* LaSiGeTaO8 (I-4m2, #119): PBE energy of mixing from LaSi2TaO8 and LaGe2TaO8 in the I-4m2 structure 13.85 meV/atom, shear modulus (Hill average) 40.37 GPa, Young's modulus (Hill average) 111.6 GPa, elastic constant C11 270.0 GPa, elastic constant C12 51.06 GPa, elastic constant C13 102.1 GPa